Computed values

formula & symmetry & case & method & work function [eV] \\
\hline
LaRhGe2 & Cmcm & (131) surface, ending in Rh over Ge & DFT-r2SCAN & 3.8 \\
Nb$_{6}$RhPd intermetallic & #200 & (110) surface plane, terminated by half a layer of Nb, with 2 Nb and RhPd beneath & DFT-r2SCAN & 3.9 \\
Mn$_{3}$FeB$_{4}$ (manganese iron boride) & #6 & (001) surface plane, Mn-terminated, with B, B, Mn and Mn beneath & DFT-r2SCAN & 3.4 \\
CrB-type YGe(110) & - & Y-terminated, with Ge beneath & DFT-r2SCAN & 2.4 \\
Pd5HgSe & P4/mmm & (100) surface, ending in half a plane of Pd2Hg over Pd3Se & DFT-r2SCAN & 4.7 \\
Mo2Cu3Ga8 & I-43d & (100) surface, ending in 4 Cu over Mo2Cu & DFT-r2SCAN & 4.0 \\
ScMn$_{4}$Al$_{8}$ intermetallic & #139 & (101) surface plane, Al-terminated, with Al and Mn$_{2}$Al$_{2}$ beneath & DFT-r2SCAN & 4.4 \\
CuV$_{6}$O$_{15}$ (copper vanadium oxide) & #2 & (001) surface plane, terminated by 2 V, with O, O, O, O, O, O, O, O, 2 V, Cu, 2 O, 2 O, 2 O, 2 V and V$_{2}$O$_{2}$ beneath & DFT-r2SCAN & 4.2 \\
Ti$_{7}$MoN$_{8}$ (titanium molybdenum nitride) & #225 & (100) surface plane, Ti$_{3}$MoN$_{4}$-terminated, with Ti$_{4}$N$_{4}$ beneath & DFT-r2SCAN & 2.9 \\
Ru4Si3 & Pnma & (100) surface, ending in Ru (out of Ru2Si2) over RuSi (out of Ru3Si), 2 Ru (out of Ru3Si), Si, RuSi2 (out of Ru2Si2) and Si & DFT-r2SCAN & 4.5 \\
LaMgPd intermetallic & #189 & (10$\bar{1}$0) surface plane, La-terminated, with Pd beneath & DFT-r2SCAN & 2.7 \\
TiB & Pnma & (100) surface, ending in Ti over B & DFT-r2SCAN & 2.8 \\
Mn$_{3}$Fe$_{3}$Ga$_{2}$ intermetallic & #47 & (010) surface plane, Mn$_{2}$Fe$_{2}$-terminated, with MnFeGa$_{2}$ beneath & DFT-r2SCAN & 4.0 \\
ScAuSi (scandium gold silicide) & #187 & (10$\bar{1}$0) surface plane, terminated by half a layer of Sc, with Au beneath & DFT-r2SCAN & 2.8 \\
Ti$_{5}$GeSb$_{2}$(100) & #140 & Ti-terminated, with Sb beneath & DFT-r2SCAN & 4.2 \\
CaHg$_{2}$ intermetallic & #191 & (10$\bar{1}$0) surface plane, Hg-terminated, with Ca beneath & DFT-r2SCAN & 4.1 \\